Computed values

Within HSE06@PBE, the (100) surface plane of AlGa2As3 (Imm2, orthorhombic) (8.1 Å film) is found to have an IP of 5.5 eV.
Within DFT-PBE, the (11-20) surface plane of Ga2NAs (R3m, rhombohedral) (3.6 Å film) (remark: doubtful: it includes the strain energy of another functional's geometry) is found to have a surface energy γ of 0.1 J/m2.
Within DFT (r2SCAN), a neutral Mo vacancy (site 2 of 2) in TiMoN2 (P3m1) (32-atom cell) is found to have a near-Fermi-level density of states (DOS, window half-width ≈ 0.4 eV) of 0.493 states/eV per atom.
The (0001) surface plane of hexagonal lanthanum sesquioxide (6.0 Å film) was studied in DFT-PBEsol, where its electron affinity χ equals 1.7 eV. Experiment gives La2O3 (P-3m1) an electron affinity of 1.9 eV.
holmium monosulfide (Fm-3m, cubic) was studied in DFT (r2SCAN), where its computed electronic band gap equals 0.0 eV.
The (10-10) surface plane of MoTiC2 (R-3m, rhombohedral) (4.4 Å film) was studied in DFT-PBE, where its near-Fermi-level density of states (DOS, window half-width ≈ 0.2 eV) equals 0.531 states/eV per atom.
The (001) surface plane of lithium metagallate (P4_12_12, tetragonal) (9.6 Å film) was studied in DFT (LDA), where its electron affinity χ equals 4.0 eV.
A freestanding sheet of Bi2Pb3Sb4Te12 was studied in LAK (remark: doubtful), where its directional harmonic mean hole mass ⟨1/mh*⟩⁻¹ equals 0.368 m₀.
Within hybrid DFT (HSE06), ordered Cd0.5Mg0.25Zn0.25Te (P-42m, tetragonal) is found to have a computed electronic band gap of 2.1 eV.
Within MACE-MPA-0 (machine-learned potential), K2Y2S3O (Pm) is found to have a vt (polycrystal) of 2.872 km/s and a Debye temperature from elastic constants of 327.3 K.
Within DFT (LDA), a freestanding sheet of iron dichloride (R-3m, rhombohedral) (1 layer) is found to have a workfunction of 5.3 eV.
Within DFT-PBEsol, Al4InBN6 (Cm, monoclinic) (remark: doubtful) is found to have a directional harmonic mean hole mass ⟨1/mh*⟩⁻¹ of 1.372 m₀.
Pt5PdFeMn (Amm2, orthorhombic) was studied in LAK, where its computed electronic band gap equals 0.0 eV.
Within PET-MAD-S 1.6 (machine-learned potential), the (010) surface plane of PdPtGeSi (P2_1/m, monoclinic) (5.4 Å film) is found to have a surface energy γ of 1.3 J/m2.
MoW3Ta (Fmm2, orthorhombic) was studied in DFT-PBEsol, where its volume per atom equals 16 A^3/atom.
The (101) surface plane of scheelite-type zirconium(IV) silicate (12.9 Å film) was studied in MACE-MPA-0+D3(BJ) (machine-learned potential), where its surface energy γ equals 1.7 J/m2.
The (11-20) surface of Al2AsP (P3m1) (11.9 Å film) was studied in LAK, where its IP equals 5.8 eV.
A P-on-Se substitution in VTl3Se4 (I-43m, cubic) (1 in 16) was studied in DFT-PBEsol, where its total spin magnetic moment of the cell equals 1.001 μ_B and its maximum site-projected spin moment equals 0.154 μ_B.
The (001) surface of AlTaO4 (C2/m) (12.4 Å film) was studied in MACE-MPA-0 (machine-learned potential), where its surface energy γ equals 0.8 J/m2.
Within DFT (r2SCAN), 2H-tungsten(IV) telluride is found to have a computed smallest valence-to-conduction band gap at the same k-point of 1.102 eV.
A Cd-on-Au substitution in Au3K3Sb2 (R-3m, rhombohedral) (1 in 12) was studied in DFT-PBE, where its cell parameter a equals 6.337 angstrom, its c-axis lattice parameter equals 21.91 angstrom, its mean distance between the dopant and its 2 nearest neighbours equals 2.798 angstrom and its relative variation of the volume per atom equals 0.243 %.
Na2CO3 (C2/m) was studied in DFT-PBE, where its computed electronic band gap equals 4.1 eV.
C11b CuHf2 was studied in DFT-PBEsol, where its cell parameter a equals 3.135 angstrom, its c-axis lattice parameter equals 11.00 angstrom, its theoretical density equals 12.92 g/cc, its mean distance to the closest neighbouring atom equals 2.803 angstrom and its minimum interatomic distance equals 2.803 angstrom. Measurements on it find a = 3.17, c = 11.133 Å (MoSi2 type).
The (110) surface plane of L21 Ni2MnGe (6.1 Å film) was studied in DFT (LDA) (remark: doubtful: it includes the strain energy of another functional's geometry), where its surface energy γ equals 1.8 J/m2.
Within DFT-PBE, a Mo-on-Mn substitution (site 1 of 2) in low-temperature Al11Mn4 (1 in 8) is found to have a cell parameter a of 5.040 angstrom, a unit cell dimension b of 5.099 angstrom, a c-axis lattice parameter of 8.839 angstrom, a mean distance between the dopant and its 10 nearest neighbours of 2.678 angstrom and a relative variation of the volume per atom of 2.225 %.
Within Stillinger-Weber (force field), ordered CdSe0.5S0.25Te0.25 (Amm2, orthorhombic) is found to have a Voigt–Reuss–Hill shear modulus of 29.08 GPa, an aggregate Young's modulus Y (VRH) of 73.50 GPa, a frequency of the highest optical mode at Γ in the computed cell of 339.4 cm-1, a mixing enthalpy with respect to Amm2 Cd4S3Te and Amm2 Cd4Se3Te of 4.537 meV atom⁻¹, a Voigt-Reuss-Hill Poisson ratio ν_VRH of 0.264 and a polycrystalline longitudinal sound velocity of 4.021 km/s.
The (11-20) surface plane of WTaN2 (P-6m2, hexagonal) (7.3 Å film) was studied in r2SCAN+SOC (remark: doubtful: it includes the strain energy of another functional's geometry), where its surface energy γ equals 2.4 J/m2.
Within PW91, the (110) surface plane of galena (lead monosulfide) (8.5 Å film) is found to have an electron affinity χ of 3.3 eV. In experiments on PbS (Fm-3m), the electron affinity is 4.6 eV (300 K).
A freestanding sheet of GaIn2SeS3 (P3m1, trigonal) (2 layers) was studied in rev-vdW-DF2 (remark: doubtful), where its workfunction equals 4.2 eV.
The (100) surface plane of NiCoFe2 (I-4m2, tetragonal) (3.5 Å film) was studied in MACE-MPA-0 (machine-learned potential), where its surface energy γ equals 2.1 J/m2.
The (100) surface of In5P2As2Sb (I-4m2) (8.6 Å film) was studied in revTPSS, where its IP equals 4.7 eV.
The (100) surface plane of CuAgAs2S2 (Pmn2_1, orthorhombic) (7.6 Å film) was studied in DFT-PBEsol, where its workfunction equals 5.1 eV.